Simulation summary

B4 Hf2 N3 Sc3 (space group P3m1); r²SCAN; density ρ 7.49 g/cm3; decomposition energy (negative if stable) 47 meV atom⁻¹; cohesive energy Ec 6.91 eV atom⁻¹; DOS(EF) 0.12 per eV per atom